First-principles data

Task: estimate the LAK + Landauer transport result for fluorite CoSi₂ Σ9 (221)[11̄0] symmetric tilt grain boundary with W replacing Si (solute coverage 0.79 atoms/nm²) (remark: the same calculation in r2SCAN missed its lab check on pure metals' clean boundaries; may not be converged).
Answer: excess specific resistance relative to the clean boundary 0.6 fΩ m², AR 2.65 fΩ m², average probability of electron reflection 68.1 % and area-normalized Landauer conductance 0.2569 ×10¹⁵ S/m²

Task: estimate the PBEsol on r2SCAN geometries result for Y on W's site in amorphous W50Si20N30 (mean over sites) (remark: not checked against measurements; a learned potential made the glass; the glass settled further at some sites).
Answer: formation energy of the substitutional atom, bulk Y and W references -0.48 eV

Task: estimate the DD-PBE0 on HSE06 geometries result for S on C's site next to a vacancy of Si in 4H-SiC (P63mc) (4H polytype, charge 0, spin 1, on the hexagonal site of C and the hexagonal site of Si, about Cs symmetry, nucleus: Si with 4 C at 1.82 to 1.92 Å, 3.69 Å from the atom with the most spin, mean of 2 alike) (remark: the isotropic part lacks core polarization).
Answer: A_iso(²⁹Si) 9.48 MHz and axial spin-dipolar term b of the ²⁹Si A-tensor (A∥ = a_iso + 2b) -0.49 MHz

Q: What does rev-vdW-DF2 give for Al(dmap) adsorbed on Al/Ni-terminated NiAl(110) precovered with 3.2 Al(CH3) per nm² (0.94 nm² cell, dmap: 1-dimethylamino-2-propoxide)?
A: The net Bader charge of the adsorbate is 0.66 e, the work function change upon adsorption, ΔΦ is -1.33 eV and the highest unscaled harmonic adsorbate frequency ω_max is 3049 cm-1.

Task: estimate the r2SCAN result for an In atom (bonded to 5 O; to 6 O without the defect; 3.40 Å from the defect) at an O vacancy with one H 2.6 Å away (charge -1; as H on metal; the missing O was bonded to 2 In and 1 Ga; the metals nearest to the vacant site are In at 1.4 Å, In at 1.9 Å, Ga at 2.2 Å, In at 3.4 Å and In at 3.4 Å) in amorphous In-Ga mixed oxide with a molar In-to-Ga ratio of 2:1 (remark: not checked against measurements; a learned potential made the glass; metals trap two of the electrons, and in HSE06 such forms are almost never as stable as charge +1; without the cell's charged background, about 0.2 eV higher per unit of positive charge; with the core hole its sign may differ).
Answer: In 1s binding energy shift in the initial-state approximation, relative to the In mean in the pristine film -0.08 eV and In 1s BE shift (initial state only, same atom, defective minus pristine) -0.10 eV

Q: What does HSE06 give for a complex of Li substituting for Zn and N substituting for O (LiZn–NO) in monoclinic IGZO (P2/m) (ordered cation arrangement, O site bonded to 2 Ga and 2 Zn at 2.03 Å on average, net magnetization 1 μB (q = -1), 0 μB (q = -2)) (remark: the pair isn't bound at some charges)?
A: The (−2/−1) level relative to the valence band maximum is 2.89 eV and the (−2/−1) level's depth below the conduction band minimum is 0.13 eV.

Q: What does r2SCAN+rVV10 give for the polar Pca2₁ phase of HfO₂ with 6.25 cat.% Ti (Hf₃₀Ti₂O₆₄ SQS supercell, one configuration, matched to the polar phase's (001) plane at 0% biaxial strain, own lowest-energy orientation) (remark: not checked against measurements)?
A: The computed band gap (counting any defect levels) is 3.38 eV.

Q: What does r2SCAN give for V_N near the Al₂SiO₅/GaN(0001) interface (0.8 Å into the GaN from interface 2, the N face, (000-1), of GaN against Al2SiO5, total charge +1, reaction: among the atoms of the N vacancy + H2, a step that breaks Ga-H and Si-H and forms Ga-H and Si-H) (remark: one path at one site in one model; not checked against measurements)?
A: The energy change of the reaction (products minus reactants) is 0.00 eV.

Task: estimate the HISS result for Cl on O's site in amorphous In-Zn oxide (In:Zn = 1:5) (at an O site originally bonded to Zn at 1.94 Å, Zn at 1.94 Å, Zn at 2.03 Å, Zn at 2.14 Å) (remark: a learned potential made the glass; not checked against measurements; one site in one model; includes a lasting rearrangement of the glass).
Answer: incorporation energy of ½Cl₂ into the O vacancy (initial charge 0, final charge +1, Fermi energy at the CBM, negative if exothermic) -2.91 eV and incorporation energy of ½Cl₂ into the O vacancy (initial charge +2, final charge +1, Fermi energy at the CBM, negative if exothermic) -2.51 eV

Q: What does r2SCAN+rVV10 give for the band of the O-H stretch of weakly hydrogen-bonded OH bonded to Si (the higher in wavenumber of 2 such; 3 modes per cell) at the reacting site before the step O-H* + HfCl4 → O-HfCl3* + HCl on (101)-oriented alpha-cristobalite SiO₂ with 4.9 Q3 Si-OH surface sites per nm² (slab model with a cell area of 1.6 nm²) (remark: such values missed their lab check in r2SCAN+rVV10)?
A: The intensity-weighted band center in the harmonic approximation is 3772 cm-1 and the harmonic vibrational frequency upon H-to-D isotopic substitution is 2747 cm-1.

Q: What does r2SCAN give for BN (P63mc) (wurtzite structure, in shear on (0001) along [1-100], other stresses relaxed) (remark: past the first instability in r2SCAN)?
A: The stiffness of the softest long-wavelength acoustic mode at a shear strain of 28% is -15.8 GPa.

Q: What does r2SCAN+rVV10 give for α-Al₂O₃(0001) (initially bare) at a coverage of 7.3 HF/nm² (in-plane supercell area: 1.37 nm2) (remark: a rebuilt layer, which a real surface needn't reach)?
A: The mean net Bader charge before modification, lifted surface O atoms bonded to 1 added H atoms is -1.71 e and the ⟨q_Bader⟩ after modification, lifted surface O bonded to 1 added H is -1.47 e.

Q: What does r2SCAN+rVV10 give for interstitial Ti in Al4Sb3As (P-43m) (an ordered alloy) (remark: the spin is unsure; a lower state may be missing)?
A: The number of unpaired electrons (q = +2) is 2, the number of unpaired electrons (q = +1) is 3, the local magnetic moment on the Ti atom in charge state +2, within its PAW sphere is 1.45 Bohr magnetons and the local magnetic moment on the Ti atom in charge state +1, within its PAW sphere is 1.82 Bohr magnetons.

Task: estimate the r2SCAN result for V_Rh migration in orthorhombic rhodium silicide (Pnma) (host-atom diffusion, axes chosen so that c > a > b).
Answer: relaxation volume in the lowest-energy state -4.1 Å3 and relaxation volume at the saddle point 1.8 Å3

Q: What does r2SCAN molecular dynamics give for the recoil ejection of C from the surface of isolated graphene monolayer (21.82 eV of kinetic energy imparted along the outward normal to the outermost C, bound to the surface by 3 C–C bonds, 3.91 nm² supercell at 0 K, one MD run)?
A: The instantaneous restoring force experienced by C at time 36.93 fs is 0.57 eV/Å and the instantaneous restoring force experienced by C at time 47.67 fs is 0.22 eV/Å.

Q: What does r2SCAN give for an O atom (bonded to 3 In; 3.38 Å from the defect) at an O vacancy with one H 3.8 Å away (charge -1; as H on metal; the missing O was bonded to 1 Ga and 2 Zn; the metals nearest to the vacant site are In at 1.6 Å, In at 1.8 Å, Zn at 1.9 Å, Zn at 3.5 Å and In at 3.6 Å) in amorphous 5:1:3 indium-gallium-zinc oxide (remark: such values missed their lab check; a learned potential made the glass; it may ionize in a larger cell; metals trap two of the electrons, and in HSE06 such forms are almost never as stable as charge +1)?
A: The ¹⁷O C_Q is 4.07 MHz and the EFG asymmetry parameter η is 0.34.

Q: What does r2SCAN give for Zn₂SnO₄ (P₄₁₂₂) containing 7.7×10²⁰ cm⁻³ substitutional Zr on Zn sites (3.12% site fraction) (neutral impurity under periodic boundary conditions, site surrounded by 6 O, site-symmetry group 2, cell held at the undoped r2SCAN lattice, without spin-orbit coupling) (remark: the same calculation in HSE06 missed its lab check; another form is close in energy, and other methods may prefer it)?
A: The Fermi energy referenced to the VBM is 3.340 eV, the increase in the optical gap ΔE_g,opt is 1.327 eV, the electron optical mass is 0.481 mₑ and the bare plasma energy is 2.10 eV.

Task: estimate the r2SCAN result for Sc substituting for Si (ScSi) in orthorhombic disilicon dinitride oxide (Cmc2₁) (net charge -1 e).
Answer: Bader atomic charge at a single N site (distance to defect centre: 3.2 Å) -2.31 e, Bader atomic charge at a single Si site (distance to defect centre: 3.3 Å) 3.12 e, Bader atomic charge at a single O site (distance to defect centre: 3.4 Å) -1.65 e and Bader atomic charge at a single N site (distance to defect centre: 3.7 Å) -2.31 e

Task: estimate the HISS result for Re on Ga's site in beta-Ga2O3 (C2/m) (on the Ga site with 6 O neighbours at a mean 2.00 Å, net spin 2 μB at charge +2 and 3 μB at charge +1) (remark: such values missed their lab check).
Answer: reorganisation energy λ for q = +2, starting at the q = +1 equilibrium geometry 1.07 eV, Huang-Rhys parameter for charge state +2, from the relaxed geometry of charge state +1 20, effective vibrational energy ħΩ of the charge +2 state along the +2/+1 configuration coordinate 48 meV, reorganisation energy λ for q = +1, starting at the q = +2 equilibrium geometry 1.11 eV, Huang-Rhys parameter for charge state +1, from the relaxed geometry of charge state +2 21 and effective vibrational energy ħΩ of the charge +1 state along the +2/+1 configuration coordinate 48 meV

Q: What does r2SCAN + T-matrix and Boltzmann transport give for Ba on a lattice site (BaSi) in silicon (defect charge +1, spin moment 1 μ_B, off-site Ba configuration, n_def = 1×10²⁰ cm⁻³, scattering by free carriers excluded) (remark: this method missed its lab check on dopants that give free carriers; leaves out scattering by the defect's spin or reorientation; rough, as an atom is too loosely held to be harmonic)?
A: The drop in κ_lat at T = 300 K is 77 % and the additional thermal resistivity at 300 K is 21 m K/kW.

Q: What does ωB97X-D3(BJ) give for the transition state of the gas-phase ligand metathesis of RhCl(CO)₂ with GeH₄ yielding RhH(CO)₂ and GeH₃Cl (singlet pathway, elementary step 2 of 2)?
A: The length of the Rh–Cl bond that is cleaved in the reaction is 2.43 Å, the MBO of the Rh–Cl bond that breaks in the reaction is 0.50, the length of the Ge–H bond that is cleaved in the reaction is 3.68 Å, the MBO of the Ge–H bond that breaks in the reaction is 0.00, the separation of the rhodium and hydrogen atoms between which the reaction forms a bond is 1.56 Å and the Mayer bond order for the rhodium–hydrogen bond established in the course of the reaction is 0.87.

Task: estimate the ωB97M-V/C-PCM//B3LYP-D4 with no outer waters and a literature proton hydration energy result for the electrode reaction [CrF₃(H₂O)₃] + e⁻ = [CrF₃(H₂O)₂]⁻ + H₂O in aqueous solution (remark: the same calculation in ωB97M-V/SMD missed its lab check; a structure keeps a stray imaginary mode).
Answer: standard reduction potential vs. SHE -0.65 V

Task: estimate the ωB97M-V/SMD//B3LYP-D4 result for the second transition state in the aqueous cleavage of the Si-O bond of Si(CH3)(OH)2-OH (a cluster model of a low-k organosilicate) by water (3 further explicit waters, in pure water, associative path; at this point: Si-O breaks and 2 H transfers).
Answer: Wiberg bond index of the Si–O bond to the leaving group 0.47, intrinsic atomic orbital (IAO) charge on the Si center 1.77 e and intrinsic atomic orbital (IAO) charge of the departing oxygen -0.88 e

Task: estimate the HSE06 on r2SCAN+rVV10 geometries result for layered hexagonal (held flat) AlN with Mg on 16.7% of the cation sites and Si on 16.7% of the cation sites (clamped to the wurtzite phase's (0001) plane at -1% biaxial strain, one quasi-random Al32Mg8Si8N48 cell) (remark: not checked against measurements).
Answer: energy difference from the wurtzite film, E − E_film(wurtzite) 503.1 meV per formula unit

Task: estimate the PBEsol result for polar orthorhombic (Pca21) ZrO2 with Be on 3.12% of the cation sites and compensating vacancies on 1.56% of the O sites ((001) film at 0% biaxial strain, one quasi-random Zr31BeO63 cell, lowest unconstrained path found for polarization reversal in 32 formula units) (remark: not checked against measurements).
Answer: barrier height for polarization switching 17.1 meV per formula unit

Q: What does ωB97M-V//ωB97X-D3(BJ) give for the gas-phase ligand-exchange reaction SiHI₂CH₂CH₃ + Zn(C₂H₅)₂ → SiI₂(CH₂CH₃)₂ + ZnH(C₂H₅) (remark: not checked against measurements)?
A: The ΔH‡ (298 K, singlet path, vs. separated reactants) is 103.3 kJ mol⁻¹.

Task: estimate the HSE06 result for a complex of Mg substituting for Ti and an O-site vacancy (MgTi–VO) in tetragonal strontium titanate (I4/mcm) (charge +1, spin 1/2, on the O site with 4 Sr and 2 Ti at a mean 2.49 Å, about C1 symmetry, nucleus: Ti with 5 O at 1.76 to 1.95 Å, 1.94 Å from the atom with the most spin) (remark: this charge is never the stable one; some of the distortion may be the host's own).
Answer: A_iso(⁴⁷Ti) 5.65 MHz, A_dip(⁴⁷Ti) (A∥ = A_iso + 2A_dip) -0.12 MHz, ⁴⁷Ti quadrupolar coupling constant 45.2 MHz, EFG asymmetry parameter η 0.10, spin density integrated over the atom's Voronoi cell -0.040 electrons and s contribution to the site's PAW-sphere spin magnetisation -0.002 electrons

Task: estimate the HSE06 result for Si on Ga's site with added H near the interface of Al2O3 on GaN(0001) (0.9 Å into the GaN from interface 1, the Ga face, (0001), of GaN against Al2O3) (remark: one site in one model; the passivant doesn't stay bonded at the defect; not checked against measurements).
Answer: defect passivation energy with a reservoir of H₂ molecules and a mid-gap Fermi level in GaN (negative for an exothermic reaction) -0.05 eV

Task: estimate the PBEsol result for the crystal surface cut parallel to the (7 11 9) plane of cubic titanium nitride (Fm3̄m) (unreconstructed, vicinal to N-terminated (111), lowest-energy edge termination in PBEsol at midway chemical potentials, least-coordinated atom N (3 neighbours), 1 N atom per period fewer than bulk plus terraces) (remark: not checked against measurements).
Answer: E_vac − E_F 5.68 eV

Task: estimate the binary-encounter-Bethe (BEB) theory on Hartree-Fock orbitals with an ωB97M-V threshold result for gaseous Bi(NH2)3 (name: triamidobismuth) (remark: this method missed its lab check).
Answer: peak electron-impact total ionization cross section (TICS) 12.2 Å²

Q: What does ωB97M-V//ωB97X-D3(BJ) give for the gas-phase dissociation Y(NMe2)3⁺ → Y(NMe2)2⁺ + NMe2 (remark: not checked against measurements)?
A: The dissociation energy (T = 0 K) is 1.83 eV.

Q: What does HSE06 ΔSCF on r2SCAN+rVV10 geometries give for a surface Zn atom (bonded to 3 S, and to O of the adsorbate; 0.3 Å below the adsorbate-free surface's top heavy atom) beside intact adsorbed EtOH on bare zinc-blende ZnS(110) (coverage 0.82 per nm²) (remark: its lab check passed, but had no case like this)?
A: The Zn 2p3/2 core-level shift with respect to the substrate line is -0.20 eV.